amorphous SiO2 with 4.1 OH per nm², reaction (O)2Si(SiCl3)Cl* + H2O → (O)2Si(SiCl3)(OH)* + HCl (co-reactant's ligand exchange; following O-H* + Si2Cl6 → O-Si(SiCl3)Cl2* + HCl and then O-H* + O-Si(SiCl3)Cl2* → (O)2Si(SiCl3)Cl* + HCl; the grafted Si is bonded to two O of the surface; SiCl3 = trichlorosilyl), 1.45 nm² cell by transition-state theory on r2SCAN+rVV10 (remark: this method missed its lab check on barriers; a higher saddle may lie on the way; one patch of a glass that a learned potential made) -> log10 of the first-order rate constant in s⁻¹ for barrier crossing from the adsorbed state at 300 °C 5.4, log10 of the first-order rate constant in s⁻¹ for barrier crossing from the adsorbed state at 400 °C 6.2
amorphous In2O3, In atom (bonded to 5 O; 2.94 Å from the defect) at an O vacancy (charge 0; the missing O was bonded to 4 In; nearest metals In at 1.8 Å, In at 1.9 Å, In at 2.2 Å, In at 2.9 Å and In at 3.5 Å) by HSE06 on r2SCAN geometries (remark: such values missed their lab check, which had only other elements; a learned potential made the glass; it may ionize in a larger cell) -> nuclear quadrupole interaction constant C_Q(¹¹⁵In) -416 MHz
vacant O site in amorphous In–Mg oxide (In:Mg = 5:1), O environment 2In + 2Mg, 3-site mean, EF at the conduction band edge, with respect to ½O2 by HSE (remark: a learned potential made the glass; not checked against measurements) -> ΔEf (charge +2) 2.00 eV
interstitial H near the interface of Al2O3 on As-terminated GaAs(001), 3.5 Å into the amorphous Al2O3 from interface 2, the lower As-terminated (001) face of GaAs against Al2O3, bonded to 1 O at charge +1, bonded to 1 Al at charge -1 by HSE (remark: one site in one model; shallow levels aren't counted) -> defect charge q stable over the whole GaAs bandgap -1 e
Ru(0001), with a quarter layer of O in hcp hollows (2×2), O atom (in a molecule with no bond to the surface; bonded to C and Si) of intact adsorbed SiMe3(OEt), coverage 0.99 per nm² by r2SCAN on r2SCAN+rVV10 geometries -> O Bader charge (ground state) -1.39 e, O Bader charge (core-hole state, incl. hole charge) -0.80 e, screening electrons gained by the adsorbate with the core hole (Bader count, which overstates charge transfer) 0.27
alpha-Al2O3 (R-3c, no. 167), fluorine–zirconium defect pair (F_O–Zr_Al), charge +1, spin 1/2, about C1 symmetry, nucleus: Al with 6 O at 1.84 to 2.00 Å, 3.56 Å from the atom with the most spin by PBEsol on HSE06 geometries (remark: the isotropic part lacks core polarization) -> isotropic hyperfine parameter a for ²⁷Al 24.4 MHz, axial part b of the aluminum-27 hyperfine interaction (A∥ = A_iso + 2b) 1.25 MHz
H-transfer step H2O(ad) + hfac(ad) → OH(ad) + hfacH(ad) on the (100) facet of Ir, Hhfac: hexafluoroacetylacetone (enol), hfac: hexafluoroacetylacetonate by rev-vdW-DF2 (remark: this method missed its lab check; a lower minimum lies just before the saddle) -> activation barrier with respect to the separately adsorbed reactants 0.15 eV
aqueous conversion of [MoO(C4H4O6)(OH)(H2O)2] (octahedral, doublet, ligand bound by 1 alcohol O and 1 carboxyl O, protonated at alcohol O and carboxyl O) to [MoO(C4H4O6)(OH)(H2O)] (octahedral, doublet, ligand bound by 1 alcohol O, 1 alcohol OH and 1 carboxyl O, protonated at carboxyl O and coordinated alcohol O), balanced by liquid water; ligand, in any protonation state: L-tartrate by ωB97M-V/SMD//B3LYP-D4 with 12 explicit outer waters and a learned potential's vibrations (remark: not checked against measurements; unsure by about 10 kJ/mol) -> standard Gibbs free energy change at 25 °C 6.0 kJ/mol
polar orthorhombic (Pca21) ZrO2 with La on 6.25% of the cation sites and compensating vacancies on 1.56% of the O sites, (001) layer under equibiaxial strain of +2%, one Zr30La2O63 special quasi-random cell, domain-wall-free switching through Pbcm with oxygen displaced across the cation layers by DFT-LDA (remark: the same calculation in r2SCAN+rVV10 missed its lab check; real films switch at far lower fields) -> forward intrinsic coercive field (maximum-slope estimate from the switching path) 13.9 MV/cm, ideal coercive field from the steepest point of the switching energy profile, backward 13.6 MV/cm
Ge(100)-(2×1) with every dimer capped by one OH and one H, the OH groups aligned on one side of the row, N atom (in C8H25HfN4; bonded to 2 C and Hf, and to Ge of the surface) of reacted Hf(NMe2)4 (turned into C8H26HfN4O (with H2O from the slab, on Ge and O)), adsorbed at a surface density of 0.78 × 10¹⁴ per cm² by HSE06 ΔSCF on r2SCAN+rVV10 geometries (remark: its lab check passed, but had no case like this; other products may be lower) -> N 1s BE (vs. E_vac of the adsorbate-free surface, one-point calibration to experiment) 403.36 eV
the reactant complex of the gas-phase protolysis TaCl4F + HF → TaCl3F2 + HCl, singlet by ωB97X-D3(BJ) -> S_rel (298 K, 1 bar, separated reactants as zero) -118.2 J/(mol K), q_Hirshfeld (first reactant fragment) -0.14 e
(0001)-oriented GaN with OH (θ = 0.75) and H2O (θ = 0.25) on separate top Ga atoms, after Br-for-OH substitution at an areal density of 5.7 × 10¹⁴ cm⁻², reaction OH(surface) + HBr(g) → Br(surface) + H2O(g), 1.05 nm² surface cell by rev-vdW-DF2//r2SCAN+rVV10 (remark: not checked against measurements; a rebuilt layer, which a real surface needn't reach; the polar slab has an unscreened field; the starting surface has a lower form) -> average ΔE of reaction over the coverage range from zero to the present coverage -0.57 eV, coverage-averaged reaction energy, 2.9 nm⁻² → this coverage -0.52 eV
monoclinic ZrO2, fluorine–titanium defect pair (F_O–Ti_Zr), q = 0, S = 1/2, 3-fold coordinated O site with a mean Zr–O distance of 2.09 Å, approximate C1 symmetry by HSE -> sum of F atomic spin populations 0.01 electrons, sum of O atomic spin populations 0.06 electrons, sum of Ti atomic spin populations 0.90 electrons, sum of Zr atomic spin populations 0.02 electrons
(0001)-oriented β-Si3N4 with 6.0 NH2 and 6.0 NH surface species per nm², band of the rock of NH2 bonded to Si (one mode per cell) at the reacting site before the step N-MoCl4* + NH3 → N-MoCl3(NH2)* + HCl (earlier: MoCl5 binds at N-H and loses Cl as HCl; one surface proton had also moved), cell area 1.5 nm² by r2SCAN+rVV10 (remark: not checked against measurements) -> IR intensity per cell from the dynamic dipole normal to the surface 7.1 km/mol
(111) CdF2, ligand transfer F* + SiHCl(CH3)2 → Cl* + SiHF(CH3)2, which hands Cl to a top Cd atom (originally bonded to 7 F), 1.50 nm² surface cell by ωB97M-V//r2SCAN+rVV10 (remark: not checked against measurements) -> binding energy of the reactant on the surface before reaction (negative if bound) -0.51 eV, E_rxn, isolated reactants to isolated products -1.15 eV, final-state energy before desorption, relative to the separated reactants -1.59 eV, desorption energy of the product molecule 0.44 eV
α-PbO2-type TiO2 with 1 Sb for Ti and 1 N for O in 16 formula units, lowest arrangement found, stress-free by GGA-PBEsol (remark: the same calculation in r2SCAN+rVV10 missed its lab check; these methods wrongly put other TiO2 phases below rutile; the α-PbO2-type cell's phonons weren't tested) -> energy difference ΔE relative to the rutile structure -23.3 meV per formula unit
polar orthorhombic (Pca21) Hf0.25Zr0.75O2 with La on 6.25% of the cation sites and compensating vacancies on 1.56% of the O sites, stress-free, one quasi-random Zr23Hf7La2O63 cell, uniform polarization reversal with oxygen crossing the cation planes, through Pbcm by r2SCAN+rVV10 -> average anion displacement relative to the cations 0.698 Å, Z* of an anion averaged over its travel -2.03 e
Ge vacancy near the SiO2/Si0.75Ge0.25(110) interface (Si0.75Ge0.25 strained to Si), EF at the VBM of Si0.75Ge0.25, vs. Ge, 2.9 Å into the Si0.75Ge0.25 from interface 1, site bonded to 1 Ge + 3 Si by HSE (remark: one site in one model; the defect moves or rebonds away from this site; not converged with the cell's size; not checked against measurements) -> ΔEf, charge state +2 3.89 eV, ΔEf, charge state -3 6.06 eV
amorphous phase of In-Ga-Zn-O with 10:1:1 cation stoichiometry, In atom (bonded to 5 O; 3.54 Å from the defect) (the higher in shift of 2 such) at an O vacancy (charge 0; the missing O was bonded to 3 In and 1 Ga; nearest metals Ga at 1.7 Å, In at 1.9 Å, In at 2.4 Å, In at 2.9 Å and In at 3.5 Å) by r²SCAN (remark: not checked against measurements; a learned potential made the glass; with the core hole its sign may differ) -> initial-state In 1s core-level shift (CLS) from the mean In binding energy in the defect-free film 0.38 eV, In 1s binding energy shift in the initial-state approximation, relative to the same atom without the defect -0.01 eV
Ni2Si (Pnma, no. 62), free-standing [100] NW (diameter 0.47 nm), wire stoichiometry Ni5Si3, 8 atoms in the 1D unit cell by RPBE on rescaled r2SCAN geometries (remark: functionals differ widely on its moments) -> maximum atomic magnetic moment 0.30 μB, lowest signed atom-resolved magnetic moment (positive along the largest moment) -0.01 μB, net magnetic moment per 8-atom cell (sum of atomic moments) 0.64 μB
gas-phase dissociative ionization e⁻ + Ti(MeCp)H3 → Ti(MeCp)H2 + H⁺ + 2 e⁻ by PBE0-D3(BJ)//ωB97X-D3(BJ) (remark: not checked against measurements) -> 0 K thermochemical limit for the reaction 15.92 eV
4H-SiC(11-20) (rest of the surface covered with H), reaction SiH3CH3(g) → SiH2CH3* + H* (dissociative adsorption; SiH2CH3 goes to the C atom and H to the Si atom) at two bonded surface atoms (bare Si and bare C), 1.07 nm² supercell by r2SCAN+rVV10 -> change in outward dipole moment per cell from the initial surface to the transition state 0.32 e Å, change in the cell's outward dipole with the products adsorbed, from the surface before the step 0.06 e Å
diamond cubic Si (Fd-3m), Pt on Si's site next to Se on Si's site, charge +1, spin 1/2, about C1 symmetry, nucleus: Pt with 3 Si at 2.32 to 2.34 Å and 1 Se at 2.52 Å, part of the defect and with the most spin by PBEsol on HSE06 geometries (remark: sensitive to the k-mesh) -> N↑ − N↓ in the atom's Voronoi cell 0.118 electrons
Mn substituting for Si at the coincidence CoSi2–w-AlN interface (Si-terminated CoSi2(111), N-terminated AlN(000-1)), substituting on the most compressed Si site, one solute atom per 1.10 nm², matched at 9:13 surface cells, rotated by 13.9°, AlN strained by 0.7% and 0.7% by r²SCAN (remark: not checked against measurements; an idealized interface, with no sites tried inside the AlN) -> solute segregation energy, referenced to a substitutional site in bulk CoSi2 (negative values favour segregation) 0.11 eV